When tetragonal Mn2CrGa (#123) is calculated with r2SCAN meta-GGA, the unscreened free-carrier plasma energy ħω_p is 4.73 eV, the lowest of the three principal unscreened plasma energies is 4.10 eV, the energy of the lowest plasmon mode is 14.91 eV, the plasmonic quality factor −ε_1/ε_2 at 633 nm is 0.07, the solar-weighted absorptance of an optically thick sample is 44 % and the visible light transmittance of a 10 nm film is 33 %.

When rhombohedral La2Rh3Ge (#166) is calculated with r2SCAN meta-GGA, the unscreened free-carrier plasma energy ħω_p is 4.40 eV, the lowest of the three principal unscreened plasma energies is 3.95 eV, the energy of the lowest plasmon mode is 12.71 eV, the plasmonic quality factor −ε_1/ε_2 at 633 nm is 0.00, the solar-weighted absorptance of an optically thick sample is 43 % and the visible light transmittance of a 10 nm film is 23 %.

When rhombohedral YRh3Si7 (#167) is calculated with r2SCAN meta-GGA, the unscreened free-carrier plasma energy ħω_p is 1.58 eV, the lowest of the three principal unscreened plasma energies is 1.02 eV, the energy of the lowest plasmon mode is 19.30 eV, the interband transition threshold is 0.32 eV, the solar-weighted absorptance of an optically thick sample is 50 % and the visible light transmittance of a 10 nm film is 21 %.

When tetragonal Au2AgGa (#123) is calculated with r2SCAN meta-GGA, the unscreened free-carrier plasma energy ħω_p is 8.45 eV, the lowest of the three principal unscreened plasma energies is 7.45 eV, the plasmonic quality factor −ε_1/ε_2 at 633 nm is 1.1, the solar-weighted absorptance of an optically thick sample is 19 %, the visible light transmittance of a 10 nm film is 26 % and the hyperbolic bandwidth is 0.00 eV.

When monoclinic ScZrAg (#12) is calculated with r2SCAN meta-GGA, the unscreened free-carrier plasma energy ħω_p is 2.61 eV, the lowest of the three principal unscreened plasma energies is 2.50 eV, the energy of the lowest plasmon mode is 11.77 eV, the plasmonic quality factor −ε_1/ε_2 at 633 nm is 0.21, the solar-weighted absorptance of an optically thick sample is 39 % and the visible light transmittance of a 10 nm film is 22 %.

We ran r2SCAN meta-GGA on hexagonal ScRh3 (#194) and found that its unscreened free-carrier plasma energy ħω_p is 5.09 eV, its lowest of the three principal unscreened plasma energies is 5.01 eV, its energy of the lowest plasmon mode is 10.16 eV, its plasmonic quality factor −ε_1/ε_2 at 633 nm is 0.15, its solar-weighted absorptance of an optically thick sample is 35 % and its visible light transmittance of a 10 nm film is 16 %.

We ran r2SCAN meta-GGA on trigonal NbWMo (#156) and found that its unscreened free-carrier plasma energy ħω_p is 7.61 eV, its lowest of the three principal unscreened plasma energies is 7.55 eV, its energy of the lowest plasmon mode is 10.78 eV, its plasmonic quality factor −ε_1/ε_2 at 633 nm is 0.12, its solar-weighted absorptance of an optically thick sample is 34 % and its visible light transmittance of a 10 nm film is 17 %.

We ran r2SCAN meta-GGA on VCo2B4 (Immm) and found that its unscreened free-carrier plasma energy ħω_p is 4.27 eV, its lowest of the three principal unscreened plasma energies is 3.42 eV, its solar-weighted absorptance of an optically thick sample is 45 %, its visible light transmittance of a 10 nm film is 21 %, its hyperbolic bandwidth is 0.00 eV and its mean interband ε″ (800–2500 nm) is 26.

We ran r2SCAN+rVV10 on monoclinic Au4In2Bi3 (#12) and found that its unscreened free-carrier plasma energy ħω_p is 5.56 eV, its lowest of the three principal unscreened plasma energies is 4.40 eV, its energy of the lowest plasmon mode is 10.20 eV, its plasmonic quality factor −ε_1/ε_2 at 633 nm is 0.69, its solar-weighted absorptance of an optically thick sample is 26 % and its visible light transmittance of a 10 nm film is 18 %.

When LaYbOs2Si2 (P4mm) is calculated with r2SCAN meta-GGA, the unscreened free-carrier plasma energy ħω_p is 2.63 eV, the lowest of the three principal unscreened plasma energies is 2.54 eV, the energy of the lowest plasmon mode is 16.17 eV, the solar-weighted absorptance of an optically thick sample is 53 %, the visible light transmittance of a 10 nm film is 32 % and the hyperbolic bandwidth is 0.00 eV.

When cubic La2Rh3Bi2 (#199) is calculated with r2SCAN meta-GGA, the unscreened free-carrier plasma energy ħω_p is 1.60 eV, the energy of the lowest plasmon mode is 11.69 eV, the solar-weighted absorptance of an optically thick sample is 50 %, the visible light transmittance of a 10 nm film is 32 % and the mean interband ε″ (800–2500 nm) is 32.

We ran r2SCAN meta-GGA on MnIrPtGa (I-4m2) and found that its unscreened free-carrier plasma energy ħω_p is 3.59 eV, its lowest of the three principal unscreened plasma energies is 3.10 eV, its energy of the lowest plasmon mode is 17.41 eV, its solar-weighted absorptance of an optically thick sample is 42 %, its visible light transmittance of a 10 nm film is 14 % and its hyperbolic bandwidth is 0.00 eV.